At the harmonic transition-state theory on RPBE//rev-vdW-DF2 level, the Rh(CH2CHCH2)(CO)2* + O* → Rh(CH2CHCH)(CO)2* + OH* step on the (100) surface of Rh shows a log10 of the forward rate constant in s⁻¹ (200 °C, per site at unit coverages) of 4.5, a log10 of the forward rate constant in s⁻¹ (300 °C, per site at unit coverages) of 5.9, a log10 of the forward rate constant in s⁻¹ (400 °C, per site at unit coverages) of 6.8 and a log10 of the backward rate constant in s⁻¹ (300 °C, per site at unit coverages) of 3.1.
According to harmonic transition-state theory on r2SCAN+rVV10//rev-vdW-DF2, decomposition of adsorbed CCCH2CH2CH(O)CO to adsorbed CCCH2CH2CHO and adsorbed CO on the Ir(100) surface (remark: the same calculation in rev-vdW-DF2 missed its lab check on barriers) has a log10 of the forward rate constant in s⁻¹ (200 °C) of 7.7, a log10 of the forward rate constant in s⁻¹ (300 °C) of 8.8, a log10 of the forward rate constant in s⁻¹ (400 °C) of 9.6 and a log10 of the backward rate constant in s⁻¹ (300 °C, per site at unit coverages) of -4.2.
At the harmonic transition-state theory on RPBE//rev-vdW-DF2 level, the reaction H2O2* → 2 OH* on Mo(110) precovered with 10.7 O per nm² (1.12 nm² cell) (remark: an adsorbed state may be short-lived; the layer has a lower arrangement that the search missed; no saddle, as the path falls straight to the products) shows a log10 of the forward rate constant in s⁻¹ (200 °C) of 11.9, a log10 of the forward rate constant in s⁻¹ (300 °C) of 12.0 and a log10 of the forward rate constant in s⁻¹ (400 °C) of 12.2.
According to harmonic transition-state theory on RPBE//rev-vdW-DF2, the reaction Ru(Me-amd)2(CO)2* → Ru(Me-amd)(CO)2* + Me-amd* on Al-terminated RuAl(100) precovered with 4.3 C2H5 per nm² (1.61 nm² cell, Me-amd: N,N'-dimethylacetamidinate) (remark: the barrier may be too high, as the path starts above the reactants' lowest state; only an estimate, as no saddle converged; may be too fast, as any rise to the separated fragments isn't counted; the reactant is unbound in this method, so this means little) has a log10 of the forward rate constant in s⁻¹ (200 °C) of -27.8, a log10 of the forward rate constant in s⁻¹ (300 °C) of -21.4 and a log10 of the forward rate constant in s⁻¹ (400 °C) of -16.9.
At the harmonic transition-state theory on rev-vdW-DF2 level, the surface reaction cyclo[C(CH2CH3)(SiH2)CHCHCHCH](ads) → EtCp(ads) + SiH2(ads) on CoSi2(110) with mixed Co/Si termination (remark: this method missed its lab check on barriers) shows a log10 of the forward rate constant in s⁻¹ (200 °C) of 6.6, a log10 of the forward rate constant in s⁻¹ (300 °C) of 8.0, a log10 of the forward rate constant in s⁻¹ (400 °C) of 9.0 and a log10 of the backward rate constant in s⁻¹ (300 °C, per site at unit coverages) of 6.1.
According to harmonic transition-state theory on r2SCAN+rVV10//rev-vdW-DF2, the reaction Ru(cymene)(tmm)* → Ru(cymene)* + tmm* on Ru(0001) precovered with 5.0 O per nm² (1.59 nm² cell, cymene: p-cymene, tmm: trimethylenemethane) (remark: the same calculation in rev-vdW-DF2 missed its lab check on clean surfaces' barriers; the path may rise further; only an estimate, as no saddle converged; may be too fast, as any rise to the separated fragments isn't counted) has a log10 of the forward rate constant in s⁻¹ (200 °C) of -1.0, a log10 of the forward rate constant in s⁻¹ (300 °C) of 1.5 and a log10 of the forward rate constant in s⁻¹ (400 °C) of 3.3.
According to harmonic transition-state theory on r2SCAN+rVV10//rev-vdW-DF2, the reaction cyclo[C(CH2CH3)CH2CH2CH2CH2]* → cyclo[C(CH2CH3)CH2CH2CH2CH]* + H* on Al-terminated NiAl(100) (remark: the same calculation in rev-vdW-DF2 missed its lab check on barriers) has a log10 of the forward rate constant in s⁻¹ (200 °C) of 3.3, a log10 of the forward rate constant in s⁻¹ (300 °C) of 5.2, a log10 of the forward rate constant in s⁻¹ (400 °C) of 6.5 and a log10 of the backward rate constant in s⁻¹ (300 °C, per site at unit coverages) of -1.2.
According to harmonic transition-state theory on rev-vdW-DF2, the reaction H2* → 2 H* on Al-terminated θ-CuAl2(001) precovered with 7.5 I per nm² (cell cross-section 1.46 nm^2) (remark: this method missed its lab check on clean surfaces' barriers; the surface itself rearranges; the layer rearranges into a higher form than its reference, and a lower one may exist; may include a further rebuilding of the surface) has a log10 of the forward rate constant in s⁻¹ (200 °C) of -2.8, a log10 of the forward rate constant in s⁻¹ (300 °C) of -0.8, a log10 of the forward rate constant in s⁻¹ (400 °C) of 0.7, a log10 of the backward rate constant in s⁻¹ (300 °C, per site at unit coverages) of 3.8 and a log10 of the reaction probability per collision from the gas (300 °C, if the layer doesn't block it) of -11.8.
According to harmonic transition-state theory on r2SCAN+rVV10//rev-vdW-DF2, the reaction NiCl* → Ni* + Cl* on Ni/Si-terminated NiSi(010) (axes b < a < c) (remark: the same calculation in rev-vdW-DF2 missed its lab check on barriers; the saddle has no imaginary mode on a rigid slab; the saddle is mainly another motion than the bond's breaking) has a log10 of the forward rate constant in s⁻¹ (200 °C) of 11.2, a log10 of the forward rate constant in s⁻¹ (300 °C) of 11.4, a log10 of the forward rate constant in s⁻¹ (400 °C) of 11.6 and a log10 of the backward rate constant in s⁻¹ (300 °C, per site at unit coverages) of 9.6.